DFT results

With PBE, we obtain for a neutral Ni-site vacancy in AsCeNi (P63/mmc, no. 194) (24-atom supercell, referenced to the pure elements) (remark: doubtful: it includes the strain energy of another functional's geometry) an E_form of 0.67 eV.
With optB88-vdW, we obtain for a neutral P vacancy (site 3 of 3) in TaNb3AsP3 (Cm) (24-atom cell, from the pure elements) (remark: doubtful: it includes the strain energy of another functional's geometry) an E_form of 4.30 eV.
Calculations on a neutral As-site vacancy (site 4 of 4) in As4Ga3In2P (Cm, no. 8) (30-atom supercell, referenced to the pure elements) with PBEsol yield an E_form of 2.87 eV.
Calculations on a neutral W-site vacancy in MoTe4W (P-6m2, no. 187) (24-atom supercell, referenced to the pure elements) with vdW-DF (remark: doubtful: it includes the strain energy of another functional's geometry) yield an E_form of 1.70 eV.
Calculations on a neutral N-site vacancy (site 2 of 8) in Ge5N8Si (Pm, no. 6) (28-atom supercell, referenced to the pure elements) with PBE (remark: doubtful: it includes the strain energy of another functional's geometry) yield an E_form of 2.22 eV.
Calculations on a neutral Li-site vacancy in Li2O6OsPt (R-3, no. 148) (40-atom supercell, referenced to the pure elements) with PBE yield an E_form of 3.39 eV.
With PBE+D3(BJ), we obtain for a neutral S-site vacancy (site 3 of 3) in S3SeSnTi (P3m1, no. 156) (24-atom supercell, referenced to the pure elements) an E_form of 2.50 eV.
Calculations on a neutral P-on-Ga antisite in AlGaP2 (P3m1, no. 156) (36-atom supercell, referenced to the pure elements) with PBEsol yield an E_form of 2.48 eV.
Calculations on a neutral O-site vacancy (site 1 of 3) in Ge3O8Si (Immm, no. 71) (36-atom supercell, referenced to the pure elements) with WC (remark: doubtful: it includes the strain energy of another functional's geometry) yield an E_form of 4.31 eV.
Calculations on a neutral Nb-site vacancy in C2NbSi (P63mc, no. 186) (32-atom supercell, referenced to the pure elements) with PET-OMAD-S (machine-learned potential) yield an E_form of 3.77 eV.
Calculations on a neutral native O interstitial in AlInO6Zn3 (R3m, no. 160) (33-atom supercell, referenced to the pure elements) with PBEsol yield an E_form of 1.70 eV.
Calculations on a neutral Ni-site vacancy in Fe2NiPt (Cmmm, no. 65) (32-atom supercell, referenced to the pure elements) with r2SCAN yield an E_form of 1.74 eV.
With PBE, we obtain for a neutral native Zr interstitial in HfO8Zr3 (I-42m, no. 121) (24-atom supercell, referenced to the pure elements) (remark: doubtful: it includes the strain energy of another functional's geometry) an E_form of 3.84 eV.
With PET-MAD-S 1.6 (machine-learned potential), we obtain for a neutral Pt vacancy (site 1 of 4) in ZrMoPt4Si6 (Pm) (24-atom cell, from the pure elements) an E_form of 3.00 eV.
With PET-OMat-S (machine-learned potential), we obtain for a neutral B-on-C antisite in Sc2BC2 (I4/mmm) (under -0.75% of biaxial strain in the (001) plane, 25-atom cell, from the pure elements) an E_form of 1.17 eV.
Calculations on a neutral Ge-on-Sb antisite (site 2 of 2) in a sheet of GeSb2Se4 (28-atom supercell, referenced to the pure elements) with vdW-DF2 (remark: doubtful: it includes the strain energy of another functional's geometry) yield an E_form of -0.45 eV.
Calculations on a neutral N vacancy (site 6 of 6) in InGaN2 (Cm) (36-atom cell, from the pure elements) with LDA (remark: doubtful: it includes the strain energy of another functional's geometry) yield an E_form of 2.55 eV.
With r2SCAN, we obtain for a neutral Al-on-Ga antisite in AlGaSb2 (R3m, no. 160) (28-atom supercell, referenced to the pure elements) (remark: doubtful: it includes the strain energy of another functional's geometry) an E_form of -0.10 eV.
Calculations on a neutral Te-site vacancy (next to 1 S) in a sheet of Hf2S3Te3 (32-atom supercell, referenced to the pure elements) with PBE yield an E_form of -0.15 eV.
Calculations on a neutral Mo-on-Zr antisite (site 2 of 2) in MoS3TeZr (P3m1, no. 156) (36-atom supercell, referenced to the pure elements) with MACE-MPA-0 (machine-learned potential) (remark: doubtful: it includes the strain energy of another functional's geometry) yield an E_form of 1.64 eV.
Calculations on a neutral Si interstitial in open-framework Si (Si24) (Cmcm) (36-atom cell, from the pure elements) with SCAN (remark: doubtful: it includes the strain energy of another functional's geometry) yield an E_form of 2.76 eV.
With RPBE, we obtain for a neutral Ge-on-N antisite (site 6 of 8) in GeSi5N8 (Pm) (28-atom cell, from the pure elements) (remark: doubtful: it includes the strain energy of another functional's geometry) an E_form of 7.71 eV.
Calculations on a neutral N vacancy (next to 2 Sc and 4 Ti) in ScTi3N4 (Pm-3m) (32-atom cell, from the pure elements) with PET-MAD-S 1.6 (machine-learned potential) yield an E_form of 3.29 eV.
With PET-OMat-S (machine-learned potential), we obtain for a neutral Ta-site vacancy in NbO5Ta (Pm, no. 6) (28-atom supercell, referenced to the pure elements) an E_form of 16.80 eV.
Calculations on a neutral Al-on-Ga antisite in Al3As4Ga (Amm2, no. 38) (64-atom supercell, referenced to the pure elements) with BLYP+D3 (remark: doubtful: it includes the strain energy of another functional's geometry) yield an E_form of -0.69 eV.
With SevenNet-l3i5 (machine-learned potential), we obtain for a neutral Al-on-Co antisite (site 2 of 3) in Co7Al9 (Pm-3m) (32-atom cell, Co-rich) an E_form of 2.47 eV.
Calculations on a neutral S-site vacancy in Pt2SSe3 (Pm, no. 6) (24-atom supercell, referenced to the pure elements) with vdW-DF-C09 (remark: doubtful: it includes the strain energy of another functional's geometry) yield an E_form of 2.38 eV.
With r2SCAN, we obtain for a neutral Cd-site vacancy (next to 4 Se) in Cd5SSe4 (Imm2, no. 44) (30-atom supercell, referenced to the pure elements) an E_form of 3.89 eV.
With PET-MAD-S 1.6 (machine-learned potential), we obtain for a neutral Zn-on-Hf antisite in CaHfIrZn (F-43m) (32-atom cell, from the pure elements) an E_form of 0.61 eV.
With PBEsol, we obtain for a neutral Al-site vacancy (site 1 of 2) in AgAl2CuSe4 (I-4, no. 82) (32-atom supercell, referenced to the pure elements) an E_form of 3.47 eV.
Calculations on a neutral Ti vacancy (site 1 of 3) in Ti5Al2C3 (R-3m) (40-atom cell, from the pure elements) with PBEsol yield an E_form of 8.03 eV.
With r2SCAN, we obtain for a neutral C-site vacancy (site 4 of 5) in C5Si4Sn (R3m, no. 160) (40-atom supercell, referenced to the pure elements) (remark: doubtful: it includes the strain energy of another functional's geometry) an E_form of 3.52 eV.